## Cd2SSe (Pmm2), neutral Cd vacancy (site 6 of 6), 32-atom cell, from the pure elements
DFT-r2SCAN results
defect formation energy: 3.9 eV

## monoclinic BiSc₄Te₂Se (P2/m, monoclinic), Sb substituting for Bi, sublattice concentration 1/4
r2SCAN+SOC results
density of states within about 0.4 eV of the Fermi level: 0.577 states/eV per atom

## CuIn (P4/mmm)
BEEF-vdW results
calculated band gap: 0.0 eV

## orthorhombic AlCoLa (Pbcm, orthorhombic), Pd substituting for Co, sublattice concentration 1/8
DFT-r2SCAN results
density of states within about 0.4 eV of the Fermi level: 0.702 states/eV per atom

## chalcopyrite InCuSe₂, Pt substituting for In, sublattice concentration 1/8
DFT-r2SCAN results
lattice constant a: 5.812 Å
lattice constant c: 11.42 Å
mean distance from the doped site to its 4 nearest neighbours: 2.468 Å
change in volume per atom: -1.843 %

## orthorhombic AuMgBaSi₂ (F222, orthorhombic)
DFT-HSE06 results
calculated band gap: 0.0 eV

## rhombohedral NaClF₂ (R-3m, rhombohedral), (10-10) surface, 5.4 Å thick film
DFT-PBEsol results
surface energy: 0.3 J/m²

## tetragonal Si₂C (I-4m2, tetragonal), (100) surface, 6.5 Å thick film
DFT-HSE06 results
remark: doubtful: it includes the strain energy of another functional's geometry
surface energy: 1.7 J/m²